Calculated properties

## 4H-SiC, point defect Nb_Si, 4H structure, k site of the Si sublattice, defect charge +1, phonon-carrier scattering excluded, isotropic average
r2SCAN + T-matrix and Boltzmann transport results
remark: this method missed its lab check on dopants that give free carriers; the defect's scattering is probably a little low; rough, as it's largely extrapolated to long waves
lattice thermal conductivity (LTC) with 1 × 10^21 defects/cm^3 at T = 300 K: 64.0 W/m·K

## alpha-Al2O3, point defect Mo_Al, neutral defect with 3 unpaired electrons, directionally averaged
r2SCAN + T-matrix and Boltzmann transport results
remark: this method missed its lab check; leaves out scattering by the defect's spin or reorientation
lattice thermal conductivity at 300 K for a defect concentration of 1 × 10¹⁷ cm⁻³: 39.5 W/m·K
phononic thermal conductivity at 300 K with 1 × 10¹⁸ defects per cubic centimeter: 39.4 W/m·K
lattice heat conductivity for 1 × 10¹⁹ defects per cubic centimeter at 300 K: 38.0 W/m·K
lattice heat conductivity for 1 × 10²⁰ defects per cubic centimetre at 300 K: 30.5 W/m·K
lattice thermal conductivity (LTC) with 1 × 10^21 defects/cm^3 at T = 300 K: 16.1 W/m·K

## zincblende InP, point defect O_P, charge-neutral paramagnetic centers with 1 unpaired electron, N_def = 1×10^20 cm^-3
HSE06 (partly with r2SCAN force constants) + T-matrix and Boltzmann transport results
remark: the same calculation in r2SCAN missed its lab check; leaves out scattering by the defect's spin or reorientation
LTC at 300 K with a 20 nm boundary MFP: 4.58 W/m·K
LTC at 300 K with a 100 nm boundary MFP: 11.8 W/m·K
LTC at 300 K with a 1000 nm boundary MFP: 28.0 W/m·K

## diamond (C), point defect H_C, charge state 0, 1 unpaired spin, H displaced from the lattice site
PBEsol (partly with r2SCAN force constants) + T-matrix and Boltzmann transport results
remark: the same calculation in r2SCAN missed its lab check; leaves out scattering by the defect's spin or reorientation; from a small supercell, whose images affect the defect strongly
lattice thermal conductivity at 300 K for a defect concentration of 1 × 10¹⁷ cm⁻³: 2290 W/m·K
phononic thermal conductivity at 300 K with 1 × 10¹⁸ defects per cubic centimeter: 2140 W/m·K
lattice heat conductivity for 1 × 10¹⁹ defects per cubic centimeter at 300 K: 1430 W/m·K
lattice heat conductivity for 1 × 10²⁰ defects per cubic centimetre at 300 K: 520 W/m·K

## ZnInGaO4 in R3m, Y on Ga's site, ordered model, neutral, 1e20 defects/cm³
r2SCAN + T-matrix and Boltzmann transport results
remark: this method missed its lab check; the real, disordered material conducts heat much less well
lattice thermal conductivity perpendicular to the c axis at 300 K: 24.2 W/m·K
c-axis lattice thermal conductivity κL at 300 K: 18.6 W/m·K

## wurtzite AlN, point defect Sb_Al, electrically neutral, 1x10^20 defects/cc
r2SCAN + T-matrix and Boltzmann transport results
remark: this method missed its lab check
lattice thermal conductivity perpendicular to the c axis at 300 K: 102 W/m·K
c-axis lattice thermal conductivity κL at 300 K: 104 W/m·K

## beta-Ga2O3, point defect Na_Ga, octahedral Ga site, -2 charge state, free-carrier scattering neglected, defect concentration 1×10²⁰ cm⁻³, directionally averaged
PBEsol (partly with r2SCAN force constants) + T-matrix and Boltzmann transport results
remark: the same calculation in r2SCAN missed its lab check on dopants that give free carriers; the defect's scattering is probably a little low
LTC at 300 K with a 20 nm boundary MFP: 5.23 W/m·K
LTC at 300 K with a 100 nm boundary MFP: 8.29 W/m·K
LTC at 300 K with a 1000 nm boundary MFP: 12.4 W/m·K

## Si-I, point defect C_i, defect charge +1, spin moment 1 μB, phonon-electron scattering not included
r2SCAN + T-matrix and Boltzmann transport results
remark: this method missed its lab check on dopants that give free carriers; leaves out scattering by the defect's spin or reorientation
lattice thermal conductivity at 300 K for a defect concentration of 1 × 10¹⁷ cm⁻³: 164 W/m·K
phononic thermal conductivity at 300 K with 1 × 10¹⁸ defects per cubic centimeter: 161 W/m·K
lattice heat conductivity for 1 × 10¹⁹ defects per cubic centimeter at 300 K: 137 W/m·K
lattice heat conductivity for 1 × 10²⁰ defects per cubic centimetre at 300 K: 78.6 W/m·K

## hexagonal GaN, point defect S_N, q = +1, defect density 1×10²⁰ cm⁻³, without phonon-carrier scattering, orientational average
r2SCAN + T-matrix and Boltzmann transport results
remark: this method missed its lab check on dopants that give free carriers; the defect's scattering is probably a little low
κL (300 K, defect IFC perturbation only): 168 W/m·K

## rocksalt MgO, point defect Y_Mg, charge state +1, free-carrier scattering neglected, defect concentration 1 × 10²⁰ cm⁻³
HSE06 (partly with r2SCAN force constants) + T-matrix and Boltzmann transport results
remark: the same calculation in r2SCAN missed its lab check on dopants that give free carriers; the defect's scattering is probably a little low
κL (300 K, defect IFC perturbation only): 46.1 W/m·K

## bixbyite In2O3 in Ia-3, C on In's site, C2-symmetric In site, charge +1, C relaxed off the site, like an interstitial beside a vacancy, no free-carrier scattering
HSE06 (partly with r2SCAN force constants) + T-matrix and Boltzmann transport results
remark: the same calculation in r2SCAN missed its lab check on dopants that give free carriers; the defect's scattering is probably a little low; rough, as it's largely extrapolated to long waves; rough, as an atom is too loosely held to be harmonic
lattice thermal conductivity (LTC) with 1 × 10^21 defects/cm^3 at T = 300 K: 4.22 W/m·K

## zincblende BP in No. 216, point defect Cl_P, charge state +2, free-carrier scattering neglected
r2SCAN + T-matrix and Boltzmann transport results
remark: this method missed its lab check on dopants that give free carriers
lattice thermal conductivity at 300 K for a defect concentration of 1 × 10¹⁷ cm⁻³: 468 W/m·K
phononic thermal conductivity at 300 K with 1 × 10¹⁸ defects per cubic centimeter: 442 W/m·K
lattice heat conductivity for 1 × 10¹⁹ defects per cubic centimeter at 300 K: 345 W/m·K
lattice heat conductivity for 1 × 10²⁰ defects per cubic centimetre at 300 K: 171 W/m·K
lattice thermal conductivity (LTC) with 1 × 10^21 defects/cm^3 at T = 300 K: 60.6 W/m·K